Computed values

Ru(0001), with a quarter layer of O in hcp hollows (2×2), surface Ru atom (bonded to 9 Ru, and to O of the adsorbate; 1.2 Å below the adsorbate-free surface's top heavy atom) beside intact adsorbed O3, coverage 0.99 per nm²
functional: PBEsol ΔSCF on r2SCAN+rVV10 geometries
remark: at best metastable, as a reacted form is lower
Ru 3d5/2 core-level binding energy (CLBE, Fermi-level reference, aligned to one measured peak): 279.96 eV
Ru 3d5/2 CLS relative to the substrate component: -0.04 eV

pristine RuAl(110), surface Ru atom (bonded to H, 6 Al and 4 Ru, and to C of the adsorbate; level with the adsorbate-free surface's top heavy atom) beside reacted HfCp(NMe2)3 (split into C11H22HfN3 (on Al and Ru) and H (on Ru)), θ = 1.00 nm⁻²
functional: PBEsol ΔSCF on r2SCAN+rVV10 geometries
remark: its lab check passed, but had no case like this; its calibration, in a metal, may not carry over; other products may be lower
Ru 3d5/2 core-level binding energy (CLBE, Fermi-level reference, aligned to one measured peak): 278.68 eV